{"formula": "tetragonal ZrNbGa", "sg": "#129", "xc": "SG4", "optical reflectance for 589 nm light [%]": 49.18, "n at 589 nm": 3.330, "imaginary part of the refractive index at 589 nm": 2.731, "n at 193 nm": 1.809, "imaginary part of the refractive index at 193 nm": 1.919}
{"formula": "hexagonal ZrTiTe₂", "sg": "#187", "case": "4 + 4 superlattice", "xc": "r2SCAN", "optical reflectance for 589 nm light [%]": 44.54, "n at 589 nm": 3.379, "imaginary part of the refractive index at 589 nm": 2.280, "n at 193 nm": 1.853, "imaginary part of the refractive index at 193 nm": 2.198}
{"formula": "orthorhombic IrGe", "sg": "#62", "xc": "LAK", "optical reflectance for 589 nm light [%]": 42.31, "imaginary part of the refractive index at 589 nm": 1.966, "n at 193 nm": 2.322, "imaginary part of the refractive index at 193 nm": 2.536}
{"formula": "tetragonal ZrPdPtGe₂", "sg": "#119", "xc": "LDA", "optical reflectance for 589 nm light [%]": 52.36, "n at 589 nm": 3.109, "imaginary part of the refractive index at 589 nm": 3.036, "n at 193 nm": 1.882, "imaginary part of the refractive index at 193 nm": 2.277}
{"formula": "cubic W₆SnPb", "sg": "#200", "case": "1 + 1 superlattice", "xc": "WC", "optical reflectance for 589 nm light [%]": 56.79, "n at 589 nm": 4.447, "imaginary part of the refractive index at 589 nm": 3.391, "n at 193 nm": 2.030, "imaginary part of the refractive index at 193 nm": 2.346}
{"formula": "orthorhombic Pd₄Si", "sg": "#65", "xc": "SOGGA", "optical reflectance for 589 nm light [%]": 55.45, "n at 589 nm": 2.683, "imaginary part of the refractive index at 589 nm": 3.244, "n at 193 nm": 1.308, "imaginary part of the refractive index at 193 nm": 1.558}
{"formula": "WC-type ZrTe", "xc": "r2SCAN-L", "optical reflectance for 589 nm light [%]": 43.24, "n at 589 nm": 3.643, "imaginary part of the refractive index at 589 nm": 2.029, "n at 193 nm": 1.649, "imaginary part of the refractive index at 193 nm": 2.582}
{"formula": "tetragonal ZrTa₂N", "sg": "#129", "xc": "PBEsol", "optical reflectance for 589 nm light [%]": 56.32, "n at 589 nm": 2.565, "n at 193 nm": 1.885, "imaginary part of the refractive index at 193 nm": 2.588}
{"formula": "Fe2CoGe", "sg": "F-43m", "xc": "r2SCAN", "remark": "doubtful: two programs disagree under PBEsol", "optical reflectance for 589 nm light [%]": 59.38, "imaginary part of the refractive index at 589 nm": 3.730}
{"formula": "Zr2InAl", "sg": "Cmmm", "xc": "r2SCAN", "optical reflectance for 589 nm light [%]": 46.80, "n at 589 nm": 3.034, "imaginary part of the refractive index at 589 nm": 2.557, "n at 193 nm": 1.713, "imaginary part of the refractive index at 193 nm": 2.559}
{"formula": "orthorhombic CdSnSe", "sg": "#67", "xc": "r2SCAN-L", "optical reflectance for 589 nm light [%]": 60.41, "n at 589 nm": 4.310, "imaginary part of the refractive index at 589 nm": 3.918, "n at 193 nm": 0.733, "imaginary part of the refractive index at 193 nm": 1.494}
{"formula": "orthorhombic NbPd₂", "sg": "#71", "xc": "r2SCAN", "optical reflectance for 589 nm light [%]": 53.27, "n at 589 nm": 3.473, "imaginary part of the refractive index at 589 nm": 3.118, "n at 193 nm": 1.056, "imaginary part of the refractive index at 193 nm": 2.453}